[LDA] Al2As5Ga3 (Imm2, #44), (100) surface, 4.1 Å film (remark: doubtful: it includes the strain energy of another functional's geometry): surface energy = 0.72 J/m²
[PET-OMat-S (machine-learned potential)] Mg3Cd2Be3S8 (Cmm2): shear modulus (Hill average) = 27.74 GPa, Young's modulus (Hill average) = 72.90 GPa, highest zone-centre vibration of the computed cell = 533.2 cm⁻¹, Poisson's ratio (Hill average) = 0.314, longitudinal speed of sound in a polycrystal = 5.850 km/s, transverse speed of sound in a polycrystal = 3.045 km/s
[PBE] defect chalcopyrite zinc gallium selenide (I-4, #82): volume = 25.1 Å³ per atom
[PBEsol] sodium indate (R-3m, #166): volume = 12.5 Å³ per atom
[PET-OMAD-S (machine-learned potential)] AlCuTi2 (Pmmm, #47): bulk modulus = 114 GPa
[LDA] CoIr (R-3m, #166), (11-20) surface, 6.5 Å film (remark: doubtful): density of states within about 0.2 eV of the Fermi level = 1.571 states/eV per atom
[PBEsol] molybdenum trifluoride (R-3c, #167): largest spin moment on one atom = 2.301 μB [measured: ordered moment 3 μB (distorted ReO3 type, for Mo)]
[MACE-MPA-0 (machine-learned potential)] marcasite FeTe2 (Pnnm), (010) surface, 6.3 Å film: surface energy = 0.54 J/m²